Calculated properties

compound & space group & system & functional & remark & result \\
\hline
Nb3Al2(100) surface & P4/mbm & 13.9 Å thick & DFT (PBEsol) & - & DOS within ~0.2 eV of EF 0.689 states/eV per atom \\
Ge2Si(100) surface & P2/m & H-terminated 10.3 Å slab & DFT-LDA & - & computed min. direct gap 1.282 eV \\
LaTiPO & P4/nmm & lanthanum-site zirconium (ZrLa), on 1 of 8 sublattice sites & AM05 & doubtful: it includes the strain energy of another functional's geometry & substitution energy 1.08 eV \\
La9ScSn2 & P4/mmm & neutral missing tin atom (VSn), 24-atom cell, μi = μi(pure element) & DFT (r2SCAN) & - & defect formation enthalpy ΔHf 3.79 eV \\
Ti3Co2Cu & P-3m1 & (10-10) surface, 10.9 Å film & PBEsol+DMFT & - & computed band gap 0.00 eV \\
V6CoRh & Pm-3 & - & PET-OMat-S (machine-learned potential) & - & K0 202 GPa \\
Ti6Ni2N(110) surface & C2/m & 11.4 Å thick & DFT (PBEsol) & - & work function φ 3.48 eV \\
Hf2Zr3C2N3 & R3m & carbon-site fluorine (FC) (next to 3 Hf and 3 Zr), on 1 of 8 sublattice sites & hybrid DFT (HSE06) & - & DOS within ~0.4 eV of EF 0.238 states/eV per atom \\